First-principles data

crystal & space group & system & theory & remark & result \\
\hline
(101) tetragonal TiTa$_{4}$Nb$_{5}$ surface & P4/mmm, tetragonal & 9.6 Å thick layer & r²SCAN & doubtful & DOS near E$_{F}$ (about ±0.2 eV) 1.140 states/eV per atom \\
hexagonal IrZnIn$_{2}$ & P6$_{3}$/mmc, hexagonal & - & LDA & - & DOS near E$_{F}$ (about ±0.4 eV) 0.244 states/eV per atom \\
(001) monoclinic Eu$_{5}$Pd$_{2}$ surface & C2/c, monoclinic & 3.8 Å thick layer & r²SCAN & - & DOS near E$_{F}$ (about ±0.2 eV) 0.809 states/eV per atom; spin polarisation near the Fermi level 23.58 %; maximum local spin moment 7.032 μ_B \\
2H-YCuO$_{2}$ & P6$_{3}$/mmc, hexagonal & Si-on-Cu substitution (Si$_\text{Cu}$), sublattice concentration 1/8 & SOGGA & - & total magnetic moment per cell 0.985 μ_B; maximum local spin moment 0.108 μ_B \\
hexagonal Mo$_{4}$GaGeC$_{2}$ & P$\bar{6}$m2, hexagonal & - & HSE06 & - & DOS near E$_{F}$ (about ±0.2 eV) 0.406 states/eV per atom \\
rhombohedral MgZrO$_{3}$ (magnesium zirconate) & R$\bar{3}$, rhombohedral & (0001) surface plane, 9.4 Å thick layer & EV93 & - & EA 1.27 eV \\
monoclinic In$_{2}$B$_{2}$PAs$_{3}$ & Cm, monoclinic & neutral As vacancy (V$_\text{As}$) (next to 2 B), supercell of 32 atoms & PBEsol & - & calculated energy gap between occupied and unoccupied states 0.000 eV \\
tetragonal Ni$_{5}$AlSe$_{2}$ & I4/mmm, tetragonal & ultrathin sheet, 3 ML & HISS & - & DOS near E$_{F}$ (about ±0.2 eV) 0.275 states/eV per atom \\
cubic NaAu$_{3}$TiTe$_{4}$ & P$\bar{4}$3m, cubic & Se-on-Te substitution (Se$_\text{Te}$), 12.5% Se substitution & r²SCAN & - & calculated widest gap in the density of states around E$_{F}$ 0.804 eV; calculated energy gap between occupied and unoccupied states 0.804 eV \\
hexagonal W$_{2}$MoCrN$_{4}$ & P$\bar{6}$2m, hexagonal & - & PBEsol & - & magnetic moment 0.01 μB/atom \\
HfTiBi & Pnma & - & mTASK & - & DOS near E$_{F}$ (about ±0.4 eV) 0.590 states/eV per atom \\
trigonal Ta$_{2}$WSe$_{4}$Te$_{2}$ & P3m1, trigonal & S-on-Te substitution (S$_\text{Te}$) (site 1 of 2), sublattice concentration 1/8 & MS-PBEl & doubtful: the cells may differ in a second way, such as a distortion that only some of them made, so their differences needn't come from the stated change & DOS near E$_{F}$ (about ±0.4 eV) 0.516 states/eV per atom \\